Computed values

* substrate-free Hf0.5Zr0.5O2 film 4 cation layers thick, cut parallel to the (110) plane of the tetragonal P42/nmc crystal, indices in the a, b, c = 3.6, 3.6, 5.2 Å setting, Hf/Zr alternating plane by plane, after adsorption of 2 H2O per side per 26 Å² cell: LDA on r2SCAN+rVV10 geometries (remark: the same calculation in r2SCAN+rVV10 missed its lab check) γ_surf (mean of both faces, relative to the crystal and free H2O at 0 K) -0.6 J/m²
* vacuum-separated HfO2 (100) slab containing 6 cation planes and constructed from the non-centrosymmetric orthorhombic structure (space group Pca2_1), bulk P along [001], HF surface density of 1 per 25 Å² on each of the two faces: one-shot HSE06 on r2SCAN+rVV10 orbitals and geometries (remark: not checked against measurements) γ_surf (mean of both faces, relative to the crystal and free HF at 0 K) 0.1 J/m², energy with respect to the bulk monoclinic (P21/c) phase and isolated HF at 0 K 104.0 meV per cation, E_rel of the parent crystal (reference: bulk monoclinic P21/c) 71.9 meV per cation, integral adsorption energy per HF, starting from the uncovered film (negative for exothermic uptake) -2.222 eV